Crystal  Space group  System  Functional  Remark  Result
beta-Si3N4  -  substitutional Sb on the Si site, 1 in 12  SevenNet-0 (machine-learned potential)  -  substitution energy 5.32 eV
rutile-type VF2  -  (001) slab, 6.6 Å film  PBE+U  doubtful: it includes the strain energy of another functional's geometry  E_surf 1.02 J/m2
layered Li2MnO3  C2/m  F substituting for O (site 2 of 2), 1 in 18  PBEsol+U  -  total spin magnetic moment of the cell 1 μ_B; highest spin magnetic moment among all atomic sites 3.588 μ_B
TiGeSi2O8  Immm  neutral O vacancy (next to 2 Si and 1 Ti), 36-atom cell  DFT-r2SCAN  doubtful: the moment doesn't fit the electron count, so bands are partly filled on this k-mesh  calculated largest eigenvalue gap in the neighborhood of the Fermi level 2.461 eV; calculated energy gap between occupied and unoccupied states 0.000 eV